We ran HSE06 hybrid DFT on a substitutional fluorine impurity (F_O) in amorphous InGaZnO4 (O site with initial bond lengths O–In = 2.06, 2.21, 2.24 Å and O–Zn = 2.16 Å) (remark: a learned potential made the glass; not checked against measurements; one site in one model; includes a lasting rearrangement of the glass) and found that its transition level (+1/−1) below Ec is -1.35 eV.